DFT results

optB86b-vdW on r2SCAN geometries run on Mo3Si (trimolybdenum silicide) (Pm-3n, #223), Cr diffusion via vacancies, on Mo's site, paired with a vacancy of Mo finished: magnetic moment of the chromium atom in the minimum-energy configuration = 0 μ_B